Computed values

We ran PBE on GaCr4S8 (F-43m, cubic) and found that its volumetric mass density is 3.80 g cm⁻³, its energy relative to the most stable decomposition products is 13 meV per atom, its atomization energy per atom is 4.05 eV atom⁻¹ and its density of states at the Fermi energy is 0.72 per eV per atom.
We ran r²SCAN+rVV10 on Sc3PS3 (Pm-3m, cubic) and found that its volumetric mass density is 3.12 g cm⁻³, its energy relative to the most stable decomposition products is 109 meV per atom and its atomization energy per atom is 5.59 eV atom⁻¹.
We ran r²SCAN+rVV10 on NaSrP (P-62m) and found that its volumetric mass density is 3.13 g cm⁻³, its energy relative to the most stable decomposition products is -85 meV per atom and its atomization energy per atom is 3.21 eV atom⁻¹.
We ran PBE on TaBe (Pm-3m) and found that its volumetric mass density is 11.77 g cm⁻³, its energy relative to the most stable decomposition products is 308 meV per atom, its atomization energy per atom is 5.82 eV atom⁻¹ and its density of states at the Fermi energy is 0.76 per eV per atom.
We ran r2SCAN on CoWN2 (P63mc) (no spin) and found that its volumetric mass density is 11.43 g cm⁻³, its atomization energy per atom is 5.59 eV atom⁻¹ and its density of states at the Fermi energy is 1.07 per eV per atom.
We ran r²SCAN+rVV10 on Ac2MgSb4 (P-4m2, tetragonal) and found that its volumetric mass density is 6.99 g cm⁻³, its energy relative to the most stable decomposition products is 10 meV per atom, its atomization energy per atom is 3.92 eV atom⁻¹ and its density of states at the Fermi energy is 0.23 per eV per atom.
We ran r²SCAN+D4 on GaTe3Br3 (C2/m, monoclinic) (spin-paired calculation) and found that its volumetric mass density is 4.38 g cm⁻³.
We ran r2SCAN on CsNaV2O6 (I4/m) and found that its volumetric mass density is 3.12 g cm⁻³, its energy relative to the most stable decomposition products is 44 meV per atom and its atomization energy per atom is 5.30 eV atom⁻¹.
When LuSbSe3 (Pnma) is calculated with r²SCAN+rVV10, the volumetric mass density is 7.04 g cm⁻³, the energy relative to the most stable decomposition products is 48 meV per atom and the atomization energy per atom is 4.24 eV atom⁻¹.
When Li4Sn (I-42d, tetragonal) is calculated with r2SCAN, the volumetric mass density is 2.61 g cm⁻³, the energy relative to the most stable decomposition products is 33 meV per atom and the atomization energy per atom is 2.28 eV atom⁻¹.
When RbIF8 (Amm2, orthorhombic) is calculated with LDA, the volumetric mass density is 4.34 g cm⁻³.
We ran r2SCAN on RbNaMn2N4 (R3, rhombohedral) and found that its volumetric mass density is 3.86 g cm⁻³, its energy relative to the most stable decomposition products is 130 meV per atom, its atomization energy per atom is 3.69 eV atom⁻¹ and its density of states at the Fermi energy is 0.32 per eV per atom.
When Ca2In (Pnma, orthorhombic) is calculated with PBE, the volumetric mass density is 3.33 g cm⁻³, the energy relative to the most stable decomposition products is -2 meV per atom, the atomization energy per atom is 2.42 eV atom⁻¹ and the density of states at the Fermi energy is 0.78 per eV per atom.
We ran r²SCAN+U+rVV10 on Ba2Mn(HPO4)2(H2PO4)2 (P21/c, monoclinic) and found that its volumetric mass density is 3.68 g cm⁻³ and its energy relative to the most stable decomposition products is -8 meV per atom.
When Cu4GeO8 (F-43m) is calculated with r2SCAN, the volumetric mass density is 5.52 g cm⁻³, the energy relative to the most stable decomposition products is 108 meV per atom and the atomization energy per atom is 4.04 eV atom⁻¹.
We ran r²SCAN+rVV10 on Ag2BaZrS4 (I-42m, tetragonal) and found that its volumetric mass density is 4.80 g cm⁻³, its energy relative to the most stable decomposition products is 89 meV per atom and its atomization energy per atom is 4.66 eV atom⁻¹.
We ran r2SCAN on NiPt3O6 (Cmmm, orthorhombic) and found that its volumetric mass density is 11.03 g cm⁻³, its energy relative to the most stable decomposition products is 13 meV per atom and its atomization energy per atom is 4.61 eV atom⁻¹.
We ran r²SCAN+U on BaNiSi2O6 (C2/c, monoclinic) and found that its volumetric mass density is 4.74 g cm⁻³ and its energy relative to the most stable decomposition products is 41 meV per atom.
We ran r2SCAN on EuSeO3 (R3m, rhombohedral) and found that its volumetric mass density is 5.89 g cm⁻³ and its atomization energy per atom is 4.50 eV atom⁻¹.
We ran r2SCAN on Li2LuScO4 (P2/c, monoclinic) and found that its volumetric mass density is 5.65 g cm⁻³, its energy relative to the most stable decomposition products is 11 meV per atom and its atomization energy per atom is 6.06 eV atom⁻¹.
We ran r2SCAN on RuOsTe4 (P21/c) and found that its volumetric mass density is 9.96 g cm⁻³, its energy relative to the most stable decomposition products is 12 meV per atom and its atomization energy per atom is 4.18 eV atom⁻¹.
When NaMgBO3 (C2/c) is calculated with r2SCAN, the volumetric mass density is 2.97 g cm⁻³, the energy relative to the most stable decomposition products is -5 meV per atom and the atomization energy per atom is 5.54 eV atom⁻¹.
When Sc2V3F15 (P2/m, monoclinic) is calculated with r²SCAN+U, the volumetric mass density is 2.78 g cm⁻³ and the energy relative to the most stable decomposition products is 16 meV per atom.
We ran r²SCAN+D3 on AsCl5 (arsenic pentachloride) (P1, triclinic) and found that its volumetric mass density is 2.21 g cm⁻³.